Ni5Si (space group Cmmm) by r2SCAN -> shear modulus 99 GPa, Young's modulus E 259 GPa
Ta3Sn (space group Pm-3n) by r2SCAN -> density 14.82 g/cm³, energy relative to competing phases 0 meV per atom, cohesive energy 6.87 eV atom⁻¹, D(E_F) 1.21 per eV per atom